DFT results

At the HSEsol level, TlAcTe2 (space group R-3m) shows a formation energy of -1.29 eV per atom. According to GGA-PBE, Na2LuIO6 (space group R3) has a volume of 14.0 Å³ per atom.